compound & symmetry & case & theory & largest displacement magnitude among host-lattice atoms [angstrom] \\
\hline
MgCd$_{3}$Se$_{2}$Te$_{2}$ & P3m1, No. 156 & neutral Te interstitial, calculated in a cell of 48 atoms & r²SCAN & 1.742 \\
Si$_{11}$C & P$\bar{4}$m2, No. 115 & neutral interstitial Cu atom, calculated in a cell of 48 atoms & r²SCAN & 0.096 \\